Crystal, Symmetry, Functional, Result, experiment
triclinic Li2PbTcCl8, P-1, r²SCAN+rVV10, number of 6s electrons per lead atom in filled states 2.0; VBM-referenced center of mass of the occupied Pb 6s partial DOS -6.17 eV; number of 6p electrons per lead atom in filled states 1.2; number of 4d electrons per technetium atom in filled states 5.1; VBM-referenced center of mass of the occupied Tc 4d partial DOS -2.99 eV; number of 3p electrons per chlorine atom in filled states 5.5, -
rhombohedral CaAl2As2O7, R32, r2SCAN, electron effective mass mn* (density of states) 4.7 m0; 300 K effective density of conduction-band states NC 2.5e+20 per cm³; energy difference between the first and second conduction bands 0.87 eV; hole effective mass 8.9 m0; DOS effective mass m*_DOS (holes) 16 m0; valence band effective density of states Nv at 300 K 1.6e+21 per cm³, -
hexagonal La2Tc2Br, P63/mmc, r²SCAN+rVV10, unscreened Drude ħω_p 2.03 eV; lowest bare plasma energy over all polarisations 0.57 eV; lowest volume plasmon energy Ep 10.71 eV; solar absorptance at zero transmittance 52 %; luminous transmittance T_lum for a 10 nm thin film 34 %; hyperbolic window width 0.00 eV, -
monoclinic Cs2Cu2GeBr6, C2/m, r²SCAN+rVV10, electron effective mass mn* (density of states) 0.24 m0; 300 K effective density of conduction-band states NC 2.9e+18 per cm³; energy difference between the first and second conduction bands 2.11 eV; hole effective mass 2.0 m0; DOS effective mass m*_DOS (holes) 3.8 m0; valence band effective density of states Nv at 300 K 1.9e+20 per cm³, -
cubic GaF3, Im-3, r2SCAN, ΔHf -2.9 eV atom⁻¹, GaF3 (R-3c): formation enthalpy = -1163 kJ/mol (298 K)
cubic YAgAuZn, F-43m, r2SCAN, first-neighbor distance r(Ag–Au) 2.93 angstrom; first-neighbor distance r(Y–Au) 2.93 angstrom; first-neighbor distance r(Y–Zn) 2.93 angstrom, -
Ti2Au6Zn, C2/m, r2SCAN, unscreened Drude ħω_p 3.15 eV; lowest bare plasma energy over all polarisations 2.76 eV; lowest volume plasmon energy Ep 11.27 eV; solar absorptance at zero transmittance 46 %; luminous transmittance T_lum for a 10 nm thin film 22 %; hyperbolic window width 0.00 eV, -
orthorhombic Zr3AgN, Cmcm, r2SCAN, ε2 at 0.5 eV excluding the intraband (Drude) term 37; ε2 at 0.75 eV excluding the intraband (Drude) term 32; ε2 at 1 eV excluding the intraband (Drude) term 29; ε2 at 1.25 eV excluding the intraband (Drude) term 25; ε2 at 1.5 eV excluding the intraband (Drude) term 24; ε2 at 2 eV excluding the intraband (Drude) term 22, -
triclinic Mg2In3Ga2, P-1, r2SCAN, volume per atom 23 Å3/atom, -
LaGaSi, Pmma, r2SCAN, electronic density of states at the Fermi level N(EF) 0.24 per eV per atom, -
orthorhombic Tb2AlGe3, Pnma, r2SCAN, "Drude plasma energy ħΩ_p 2.84 eV; rms Fermi velocity ⟨v_F²⟩^(1/2) 4.48 ×10⁵ m/s; product of resistivity and mean free path 28.7 ×10⁻¹⁶ Ω m²; ωp,min 2.01 eV; maximum plasma frequency 3.90 eV; resistivity–mean free path product along the best axis 16.1 ×10⁻¹⁶ Ω m²", -
tetragonal SrRu4B4, P42/n, r2SCAN, volume per atom 13 Å3/atom, -